Zn2HgAsI3 (Pm) by DFT-PBEsol -> average volume per atom 33.4 Å3/atom
tetragonal Ga2 Ge1 N4 Zn1 (I-42m), biaxial ε_∥ = +4.5%, (001) plane by DFT-r2SCAN -> average volume per atom 11.8 Å3/atom
MgSnHg2S4 (I-42m) by HISS -> average volume per atom 26.4 Å3/atom
tetragonal In2 La3 (I4/mmm) by DFT-r2SCAN (remark: doubtful: it relaxed to a cell whose proportions differ from the given one's by over 8%) -> average volume per atom 32.0 Å3/atom
tetragonal Ba2 N1 Sb1 Zn1 (P4/mmm) by MS0 -> average volume per atom 28.6 Å3/atom
Nb3C2 (R-3c) by PET-OMAD-S (machine-learned potential) -> average volume per atom 12.7 Å3/atom
rhombohedral Cs3 F3 O3 W1 (R3) by DFT-PBEsol -> average volume per atom 21.2 Å3/atom
cubic Cu4 Hf1 Hg1 (F-43m) by WC -> average volume per atom 13.6 Å3/atom